Calculated properties

- RuPd (space group R-3m): r2SCAN density 12.12 g/cm3, E_coh 5.13 eV per atom, density of states at the Fermi level 0.872 per eV per atom
- monoclinic LaNaO6Ti2 (space group #12): r2SCAN density 5.07 g/cm3, decomposition energy (negative if stable) -23 meV/atom, E_coh 6.48 eV per atom
- K4Bi2S (space group C2/m): r2SCAN+rVV10 density 4.22 g/cm3, decomposition energy (negative if stable) 44 meV/atom, E_coh 2.47 eV per atom, density of states at the Fermi level 0.08 per eV per atom
- TiRu2OsAl2 (space group P4/mmm): r2SCAN density 9.98 g/cm3, decomposition energy (negative if stable) 3 meV/atom, E_coh 6.18 eV per atom, density of states at the Fermi level 0.65 per eV per atom